With ωB97M-V//ωB97X-D3(BJ), we obtain for the gas-phase dissociation AsCl2(OiPr)⁺ → AsCl(OiPr) + Cl⁺ (remark: not checked against measurements; the ion is at best metastable) a dissociation energy at 0 K of 6.63 eV.
With ωB97M-V//ωB97X-D3(BJ), we obtain for the gas-phase dissociation Cu(allyl)2⁻ (rearranged) → Cu(allyl)⁻ + allyl (remark: not checked against measurements) a dissociation energy at 0 K of 2.78 eV.
Calculations on the gas-phase dissociation CoCp(CO)(OH2)⁺ → Co(CO)(OH2) + Cp⁺ with ωB97M-V//ωB97X-D3(BJ) (remark: not checked against measurements) yield a dissociation energy at 0 K of 5.24 eV.
With ωB97M-V//ωB97X-D3(BJ), we obtain for the gas-phase dissociation Hf(vinyl)(NMe2)3⁺ → Hf(NMe2)3⁺ + C2H3 (remark: not checked against measurements) a dissociation energy at 0 K of 2.04 eV.
With ωB97M-V//ωB97X-D3(BJ), we obtain for the gas-phase dissociation GeH3(hmds)⁺ → GeH2(hmds)⁺ + H (hmds: bis(trimethylsilyl)amido) (remark: not checked against measurements) a dissociation energy at 0 K of 1.61 eV.
Calculations on the gas-phase dissociation BMe2Ph⁻ → BMe2⁻ + Ph with ωB97M-V//ωB97X-D3(BJ) (remark: not checked against measurements; more diffuse functions might bind the anion more) yield a dissociation energy at 0 K of 5.01 eV.
Calculations on the gas-phase dissociation ZrCl2(NMe2)⁺ → ZrCl2 + NMe2⁺ (rearranged) with ωB97M-V//ωB97X-D3(BJ) (remark: not checked against measurements) yield a dissociation energy at 0 K of 3.03 eV.
Calculations on the gas-phase dissociation ScCl2(OSiMe3)⁻ → ScCl2⁻ + OSiMe3 with ωB97M-V//ωB97X-D3(BJ) (remark: not checked against measurements; unsure, as CCSD(T) disagrees) yield a dissociation energy at 0 K of 5.61 eV.
Calculations on the gas-phase dissociation CoCp(thf)⁻ (in loosely held pieces) → CoCp⁻ + THF (thf: tetrahydrofuran) with ωB97M-V//ωB97X-D3(BJ) (remark: not checked against measurements; a structure keeps a stray imaginary mode; the ion is at best metastable; a dipole-bound anion wouldn't show in this basis) yield a dissociation energy at 0 K of 0.12 eV.
Calculations on the gas-phase dissociation GaCl2(dmae)⁺ → GaCl2 + dmae⁺ (rearranged) (dmae: 2-dimethylaminoethoxo) with ωB97M-V//ωB97X-D3(BJ) (remark: not checked against measurements) yield a dissociation energy at 0 K of 0.41 eV.
Calculations on the gas-phase dissociation Ti(CH2tBu)Cl3⁻ → Ti(CH2tBu)Cl2 + Cl⁻ with ωB97M-V//ωB97X-D3(BJ) (remark: not checked against measurements) yield a dissociation energy at 0 K of 2.96 eV.
With ωB97M-V//ωB97X-D3(BJ), we obtain for the gas-phase dissociation InMe(NMe2)2⁺ → InMe(NMe2) + NMe2⁺ (rearranged) (remark: not checked against measurements) a dissociation energy at 0 K of 1.30 eV.